First-principles data

a-InGaZnO4 (low density, 5.53 g/cc), Ga atom (bonded to 4 O; 3.62 Å from the defect) at interstitial H (charge -1; as H on metal; nearest metals Zn at 1.6 Å, Zn at 1.7 Å, In at 3.2 Å, In at 3.4 Å and Zn at 3.4 Å)
functional: LAK on r2SCAN geometries
remark: such values missed their lab check; a learned potential made the glass; usually not the lowest form at this charge
nuclear quadrupole coupling constant C_Q of ⁷¹Ga: 20.3 MHz